DFT results

compound  space group  case  method  result
AgNb2O6  P21/c  -  HSE  computed band-gap energy 2.03 eV
cation-ordered rock-salt lithium orthoniobate  -  ion: H, by: interstitial, directions: 3  HSE06 (on a learned potential's structures, which DFT didn't relax again where its forces were small, with any size correction from that potential's own relaxations, and in HSE06's lattice)  energy barrier for interstitial hydrogen migration in three dimensions with the HSE06 hybrid functional 0.50 eV
hexagonal Re3N  P6_3/mmc, No. 194  -  r²SCAN  elastic shear modulus 222 GPa; Young modulus 565 GPa
monoclinic Ta3Nb2Te  P2_1/c, No. 14  -  r²SCAN  mass density 10.87 g/cc; E_compound − E_competing phases 81 meV/atom; E_coh per atom 6.60 eV atom⁻¹; total DOS at the Fermi energy 0.91 per eV per atom